trigonal strontium cadmium oxide (Sr2CdO3) (P-3m1, #164), (10-10) facet, 9.2 Å film by HSE06 → mean nearest-neighbour distance 2.272 Å, slab thickness d between the centres of the outermost atoms 8.378 Å, minimum atomic pair distance r_min 2.081 Å
tetragonal EuC2 (europium dicarbide) (I4/mmm, #139), neutral O interstitial, 24-atom cell by PBEsol → maximum atomic displacement in the host lattice 0.439 Å
monoclinic titanium tantalum carbide (TiTa2C2) (C2/c, #15), (110) facet, 17.7 Å film by r2SCAN → mean nearest-neighbour distance 2.102 Å, slab thickness d between the centres of the outermost atoms 16.39 Å, minimum atomic pair distance r_min 2.054 Å
ramsdellite-type titania, Mn substituting for Ti, 1 in 16 by HSE06 → unit-cell edge length a 9.414 Å, lattice constant b 2.948 Å, unit-cell parameter c 4.874 Å, average bond length at the dopant site (6 nearest neighbors) 1.902 Å, per-atom volume change ΔV/V0 -0.737 %
hexagonal Ca2Mg3Ag intermetallic (P6_3/mmc, #194) by r2SCAN+D4 (remark: doubtful: it includes the strain energy of another functional's geometry) → formation energy from the elements -0.15 eV atom⁻¹
Ti3ZnCN (P-3m1), neutral C vacancy, 48-atom cell, from the pure elements by HSE06 (remark: doubtful: it includes the strain energy of another functional's geometry) → E_f 2.73 eV
Zr2PdAl intermetallic, (110) film, about 11 Å thick, with Si for the outermost Al by r2SCAN → work function φ 3.62 eV
BaFe2H6 (P6/mmm), (10-11) surface, 9.2 Å film by HISS → theoretical bandgap energy 0.00 eV
monoclinic copper gallium bromide (CuGaBr4) (C2, #5) by HSE06 → theoretical bandgap energy 3.38 eV
Ag7In6 (R-3m), (10-11) surface, 4.8 Å film by r2SCAN+D4 → surface energy σ 0.84 J/m²
orthorhombic zirconium oxide (Zr2O) (Pnnm, #58), (010) facet, 8.5 Å film by r2SCAN+D3(BJ)-ATM → surface energy σ 2.74 J/m²
monoclinic Ni4Co2AuIn3 intermetallic (Pm, #6) by HSE06 (remark: doubtful) → cell volume per atom 16.2 A^3/atom
AuCu2In4 intermetallic, (100) film, about 11 Å thick (on the ordered crystal's own axes), with Cd for the outermost In by vdW-DF2 → mean density of states in a window of roughly ±0.2 eV centred on EF 0.421 states/eV per atom
Pt2S3Se, neutral antisite S on the Se sublattice in a sheet, 36-atom cell by HSEsol → theoretical widest band gap in the vicinity of the Fermi level 2.414 eV, theoretical ε(lowest unoccupied) − ε(highest occupied) 2.414 eV
wolframite InTaO4 (P2/c), C substituting for O (next to 1 In and 2 Ta), 1 in 16 by MACE-MPA-0 (machine-learned potential) → substitutional energy 7.36 eV
trigonal PdNiSn2 intermetallic (P-3m1, #164) by HSE06 → mean density of states in a window of roughly ±0.2 eV centred on EF 0.404 states/eV per atom, ⟨vF⟩ 9.355 10⁵ m/s
Hf7ZrN8 (P-1), neutral Hf vacancy (site 4 of 4), 32-atom cell by r2SCAN → mean density of states in a window of roughly ±0.4 eV centred on EF 0.241 states/eV per atom
monoclinic Mg5Pd6Sn intermetallic (P2/m, #10) by optB86b-vdW → mean density of states in a window of roughly ±0.4 eV centred on EF 0.384 states/eV per atom
CaCu2SiS4 (I-42m), neutral Ca vacancy, 32-atom cell by r2SCAN → total magnetic moment per cell 1.989 μ_B, maximum local spin moment 0.132 μ_B
tetragonal GeSe2 (germanium(IV) selenide) (I-42d, #122), I substituting for Se, 1 in 32 by PBEsol → substitutional energy 0.89 eV
tetragonal Ti2Pt2Pd intermetallic (P4/mbm, #127), (100) facet, 14.6 Å film by r2SCAN → work function φ 4.43 eV
tetragonal lanthanum manganese aluminum carbide (LaMn2Al2C) (P4/mmm, #123), neutral antisite C on the Al sublattice, 24-atom cell, from the pure elements by HSE06 (remark: doubtful: it includes the strain energy of another functional's geometry) → E_f 1.65 eV
trigonal barium strontium silver antimonide (BaSrAg2Sb2) (P-3m1, #164), Sn substituting for Sb, 1 in 8 by PET-MAD-S 1.6 (machine-learned potential) → substitutional energy 1.07 eV
monoclinic ZrS3 (zirconium trisulphide) (P2_1/m, #11), vanadium substituting for Zr, 1 in 8 by r2SCAN+D3(BJ) → unit-cell edge length a 5.101 Å, lattice constant b 3.598 Å, unit-cell parameter c 8.989 Å, average bond length at the dopant site (8 nearest neighbors) 2.510 Å, per-atom volume change ΔV/V0 -1.712 %
monoclinic CuIn2S2Se2 (C2, #5), neutral vacancy on the Se sublattice, 35-atom cell by BEEF-vdW → mean density of states in a window of roughly ±0.4 eV centred on EF 0.566 states/eV per atom
tetragonal ScZr4Cu intermetallic (P4/mmm, #123), (110) facet, 4.5 Å film by r2SCAN → mean density of states in a window of roughly ±0.2 eV centred on EF 1.355 states/eV per atom
V3MnIr4 (Cmmm), Cu substituting for Ir (site 2 of 2), 1 in 16 by r2SCAN (remark: doubtful) → unit-cell edge length a 7.226 Å, lattice constant b 7.796 Å, unit-cell parameter c 3.887 Å, average bond length at the dopant site (12 nearest neighbors) 2.681 Å, per-atom volume change ΔV/V0 -0.344 %
rhombohedral aluminum zirconium carbide (Al4Zr2C5) (R-3m, #166), P substituting for C (next to 5 Al), 20% P by r2SCAN → unit-cell edge length a 3.412 Å, unit-cell parameter c 43.43 Å, average bond length at the dopant site (5 nearest neighbors) 2.478 Å, per-atom volume change ΔV/V0 10.39 %
trigonal Hf2NbS3Te3 (P3m1, #156) by r2SCAN+rVV10 → mean density of states in a window of roughly ±0.4 eV centred on EF 0.401 states/eV per atom
CuTaVO6 (P1) by PBEsol (remark: not the ground state; doubtful) → magnetization M 0.11 Bohr magnetons per atom
tetragonal FePt5 intermetallic (P4/mmm, #123), (110) facet, 5.8 Å film by r2SCAN → mean density of states in a window of roughly ±0.2 eV centred on EF 1.146 states/eV per atom, spin polarization near the Fermi level -10.02 %, maximum local spin moment 3.559 μ_B
PtN2 (platinum dinitride), (001) film, about 12 Å thick, with As for the outermost N by PBEsol → E_vac − E_CBM 4.43 eV